{"compound": "copper cobalt gallium sulfide Cu14CoGa5S20", "space_group": "I-4, No. 82", "method": "r²SCAN", "remark": "the magnetic order is undecided", "net magnetic moment [μB/atom]": 0.0}